Computed values

Q: What does r²SCAN give for Ag3 Mn2 O4 S4 Sr4 [Ibam, No. 72]?
A: The heat of formation is -1.9 eV atom⁻¹.

Task: estimate the r²SCAN, from the Fermi surface result for B3 Ni5 [I4/mcm, No. 140].
Answer: average plasma frequency ω_p 3.49 eV

Q: What does r²SCAN give for a (012)-oriented surface of Cr1 Ti1 V2 [Immm, No. 71]?
A: The workfunction is 3.7 eV.

Task: estimate the MPB, on r²SCAN+rVV10 with the gap of HSE06 result for S3 Sr2 Zn1 [Pnma, No. 62].
Answer: lower wavelength bound of a waveguide's anomalous-dispersion regime 692 nm

Experimentally, AgGaGeS4 (Fdd2) has a thermal conductivity of 0.399 W/(m K) (single crystal, 298 K).
Q: What does r²SCAN give for AGGS [I-4, No. 82]?
A: The κ_ph,a (300 K, r2SCAN BTE) is 2.53 W/(m K), the r2SCAN lattice thermal conductivity κ_L in the b direction at 300 K from the phonon Boltzmann equation is 2.53 W/(m K), the κ_L along c at 300 K (r2SCAN-BTE) is 2.78 W/(m K), the thermal-conductivity-weighted median phonon mean free path at 300 K from r2SCAN BTE calculations is 47.2 nm, the average lattice thermal conductivity κ_L at 300 K without isotope scattering (Boltzmann transport equation, r2SCAN) is 2.64 W/(m K) and the four-phonon scattering fraction for heat-carrying modes at 300 K from the Boltzmann transport equation with r2SCAN is 17.9 %.

Q: What does r²SCAN+rVV10 give for the (110) surface of ZnSiAsP [Cc]?
A: The E_surf is 1.1 J/m^2.

Q: What does HSE06 with spin-orbit coupling give for Mg2 N3 V1 [Cmc2_1, No. 36]?
A: The electron density-of-states effective mass on the n side is 1.49 m_0 and the calculated offset of the lowest direct gap above the band gap is 0.36 eV.

Task: estimate the r²SCAN, with independent particles result for Al1 Pu2 Si2 [P4/mbm, No. 127].
Answer: thin-film extinction coefficient (k) at λ = 248 nm 2.49 and film n at 248 nm 2.06

Q: What does GGA-PBEsol give for a (0001)-oriented surface of Co3 In1 Sn2 [P6/mmm, No. 191]?
A: The E_surf is 1.4 J/m^2.

Task: estimate the Boltzmann transport at a constant relaxation time (r²SCAN's bands fitted to HSE06's, with spin-orbit coupling) result for RhSbTe [P213] (temperature: 600, bands: hse06, doping: 19).
Answer: thermopower at n = 10¹⁹ cm⁻³ and T = 600 K within the constant scattering time approximation -486 uV/K, conductivity effective mass m*_c for 10¹⁹ cm⁻³ n-type doping at 600 K 1.07 m_0, complexity factor at 600 K under 10¹⁹ cm⁻³ electron doping 3.0, n-type PF_max (600 K, τ = 10 fs) 40.1 μW/(cm K²), (S²σ)_max for electron doping along the highest-PF axis (CRTA, τ = 10 fs, T = 600 K) 40.1 μW/(cm K²) and ratio of the maximum n-type power factor along the best axis to the worst-axis power factor at the same carrier concentration and 600 K 1.0

Q: What does r²SCAN with independent particles and HSE06's gap, where absorption reaches 1 per μm give for Br9 Rb2 Ta3 [C2/m, No. 12] (remark: by direct transitions alone, 0.11 eV above the indirect gap)?
A: The E(α = 1 μm⁻¹) is 1.94 eV.

Q: What does r²SCAN give for Hf2 N2 Sc1 [Immm, No. 71]?
A: The density ρ is 10.17 g cm⁻³, the decomposition energy ΔE_d (compound minus competing phases) is 128 meV atom⁻¹, the cohesive energy (E_coh) is 6.86 eV atom⁻¹ and the N(E_F) is 0.46 per eV per atom.